First-principles data

InGaZnO4 (amorphous, low density, 5.24 g/cm³), O atom (of a hydroxyl; neighbours Zn at 1.97 Å (which has 4 O), In at 2.16 Å (3 O), In at 2.55 Å (6 O); H at 0.968 Å; 0.97 Å from the defect) at interstitial H (charge -1; as a hydroxyl; nearest metals Zn at 2.4 Å, In at 2.6 Å, In at 3.0 Å, Ga at 3.2 Å and Ga at 3.2 Å); r2SCAN ΔSCF (remark: a learned potential made the glass; metals trap two of the electrons, and in HSE06 such forms are almost never as stable as charge +1; includes a lasting rearrangement of the glass; without the cell's charged background, about 0.2 eV higher per unit of positive charge); O 1s core-level binding energy shift relative to the O average in the defect-free film: 1.48 eV